Computed values

At the transition-state theory on r2SCAN+rVV10 level, Co on Ru(0001)-supported pseudomorphic bilayer Pt (one adatom) (remark: not checked against measurements; the adatom is metastable, as it's lower once it enters or rearranges the surface; the added element's arrangement is assumed; only a scale, as the barrier is under 3 kT) shows an adatom hop rate per path along the easy diffusion direction at 400 °C of 1.5e+11 s⁻¹.